{"formula": "4H-silicon carbide", "case": "(O(C)–B(C)) defect complex, polytype 4H, total charge Q = 0, local symmetry Cs", "xc": "PBEsol at r2SCAN's lattice", "⟨d(O–Si)⟩ over 2 Si neighbors of the defect O [Å]": 1.842, "⟨d(B–Si)⟩ over 4 Si neighbors of the defect B [Å]": 1.915}